compound & symmetry & case & method & remark & surface energy [J/m²] \\
\hline
Ga2AlNP2(100) & Imm2 & film thickness 3.6 Å & PW91 & doubtful: it includes the strain energy of another functional's geometry & 0.68 \\